| compound | system | theory | remark | result |
|---|---|---|---|---|
| SiO$_2$(101) (α-cristobalite, 4.9 single silanols/nm²) | band of the Si-O stretch of OH bonded to Si (mixed with the motion of the slab's own bonds; 2 modes per cell) at the reacting site before the step O-HfCl3* + NH3 → O-HfCl2(NH2)* + HCl (earlier: HfCl4 binds at O-H and loses Cl as HCl), 1.6 nm² surface cell | r²SCAN+rVV10 | such values missed their lab check in r2SCAN+rVV10 | harmonic freq. (intensity-weighted avg.) 983 cm^-1; harmonic frequency of the deuterated isotopologue (D replacing H) 958 cm^-1 |
| hydroxylated m-HfO$_2$($\bar{1}$11) with 2.3 terminal and 2.3 bridging OH groups per nm² | band of the bend of OH bonded to two Hf (the higher in wavenumber of 2 such; one mode per cell) at the reacting site before the step O-H* + InMe3 → O-InMe2* + CH4, 1.3 nm² surface cell | r²SCAN+rVV10 | such values missed their lab check in r2SCAN+rVV10 | harmonic frequency ω 1088 cm^-1; harmonic frequency of the deuterated isotopologue (D replacing H) 789 cm^-1 |